{"compound": "PrFeSiGe", "space_group": "#38", "system": "-3% [001] uniaxial strain, lateral dimensions fixed", "method": "r2SCAN", "remark": "doubtful", "total magnetic moment per atom [Bohr magnetons per atom]": 0.6}
{"compound": "SrCoAlO6", "space_group": "#163", "method": "r2SCAN", "remark": "doubtful: two programs disagree under PBEsol", "enthalpy of formation [eV/atom]": -1.8}
{"compound": "WMoIr2Co4", "space_group": "#38", "system": "(001)-plane biaxial strain: +1%", "method": "MGGAC", "total magnetic moment per atom [Bohr magnetons per atom]": 0.5}
{"compound": "Sn3Ge2Si7", "space_group": "#8", "system": "uniaxial [001] strain of +2.4%", "method": "PET-OMat-S (machine-learned potential)", "strain-induced change in total energy [meV atom⁻¹]": 3.108, "axial stress under uniaxial loading (tensile positive) [GPa]": 1.794}
{"compound": "C3H5NO2", "space_group": "#2", "method": "rVV10", "conduction-band effective mass [mₑ]": 1.37}
{"compound": "TiCuFeAl", "space_group": "#216", "method": "PBEsol+DMFT", "largest persistent d-electron local moment in the paramagnet [Bohr magnetons]": 0.641, "largest unscreened (instantaneous) d-shell local moment [Bohr magnetons]": 1.777, "quasiparticle mass renormalisation": 1.613}
{"compound": "Cu4InGaAl2S8", "space_group": "#38", "system": "uniaxial [100] strain of -1%", "method": "PBEsol", "cell volume per atom [Å^3/atom]": 19}
{"compound": "FeCu3", "space_group": "#139", "method": "HSE06", "cell volume per atom [Å^3/atom]": 12}